First-principles data

amorphous SiO2 with 4.1 OH per nm², MoO2Cl2 adsorbed on a full inhibitor layer of dichlorodimethylsilane (bound by SiMe2Cl2 + H* → SiC2H6Cl* + HCl; 2.8 per nm²), less one molecule per cell,, 1.45 nm² cell by transition-state theory on rev-vdW-DF2//r2SCAN+rVV10 (remark: not checked against measurements; one patch of a glass that a learned potential made; the slab has a lower form; with estimated vibrations) => log10(k_des/s⁻¹) for molecular desorption at 250 °C 12.8